Calculated properties

Calculations on a surface Hf atom (bonded to 6 O, and to N of the adsorbate; 2.9 Å below the adsorbate-free surface's top heavy atom) beside intact adsorbed Mo(NMe2)4 on amorphous HfO2 with a surface OH density of 6.7 nm⁻² (areal coverage of 0.84 per square nanometer) with r2SCAN on r2SCAN+rVV10 geometries (remark: one small patch, and a learned potential made the glass; a lower magnetic state wasn't used; at best metastable, as a reacted form is lower; less sure, as electrons probably drifted into a level that the hole pulls down) yield a QTAIM charge of Hf in the presence of the core hole, including the hole's charge of 2.69 e.